DFT results

NaInTeSe [Cc] / r2SCAN+rVV10 / normalized first moment of the occupied Te 5p projected density of states about the VBM -1.42 eV / Se 4p electron count per atom (filled states) 4.8 / normalized first moment of the occupied Se 4p projected density of states about the VBM -1.84 eV
SbSCl [Pnma] / r2SCAN+rVV10 / normalized first moment of the occupied Cl 3p projected density of states about the VBM -2.56 eV
Fr2MnTe2S6 [P-3c1] / r2SCAN+rVV10 / normalized first moment of the occupied S 3p projected density of states about the VBM -2.64 eV
BaBi2S4 [P-6] / r2SCAN+rVV10 / normalized first moment of the occupied S 3p projected density of states about the VBM -1.98 eV
Rb2ThI4Cl2 [C2/m] / r2SCAN+rVV10 / normalized first moment of the occupied I 5p projected density of states about the VBM -1.02 eV / Cl 3p electron count per atom (filled states) 5.4 / normalized first moment of the occupied Cl 3p projected density of states about the VBM -2.28 eV
Lu2GeI2 [R-3m] / r2SCAN+rVV10 / normalized first moment of the occupied Ge 4p projected density of states about the VBM -1.47 eV / I 5p electron count per atom (filled states) 5.2 / normalized first moment of the occupied I 5p projected density of states about the VBM -3.69 eV
SrPbHgCl6 [P-31c] / r2SCAN+rVV10 / normalized first moment of the occupied Cl 3p projected density of states about the VBM -1.82 eV
Tl2AuAsS4 [P2_1/m] / r2SCAN+rVV10 / normalized first moment of the occupied As 4s projected density of states about the VBM -12.97 eV / As 4p electron count per atom (filled states) 2.8 / S 3p electron count per atom (filled states) 4.5 / normalized first moment of the occupied S 3p projected density of states about the VBM -2.52 eV
LiNpSeS [R3m] / r2SCAN / normalized first moment of the occupied S 3p projected density of states about the VBM -3.51 eV
CuInZrTe2S [Cmcm] / r2SCAN / normalized first moment of the occupied S 3p projected density of states about the VBM -4.20 eV
CsYMnS3 [Cmcm] / r2SCAN+rVV10 / normalized first moment of the occupied S 3p projected density of states about the VBM -2.26 eV
K3(B12H12)I [R-3m] / r2SCAN / normalized first moment of the occupied I 5p projected density of states about the VBM -0.25 eV
Tl6TeS2 [P31m] / r2SCAN+rVV10 / normalized first moment of the occupied Te 5p projected density of states about the VBM -1.56 eV / S 3p electron count per atom (filled states) 4.6 / normalized first moment of the occupied S 3p projected density of states about the VBM -2.31 eV
Na2YScTe4 [P2/m] / r2SCAN+rVV10 / normalized first moment of the occupied Te 5p projected density of states about the VBM -2.05 eV
BaPb2SnS4 [Imma] / r2SCAN+rVV10 / normalized first moment of the occupied Sn 5s projected density of states about the VBM -5.86 eV / Sn 5p electron count per atom (filled states) 1.6 / S 3p electron count per atom (filled states) 4.9 / normalized first moment of the occupied S 3p projected density of states about the VBM -2.71 eV
KLi2AcCl6 [R3] / r2SCAN+rVV10 / normalized first moment of the occupied Cl 3p projected density of states about the VBM -1.25 eV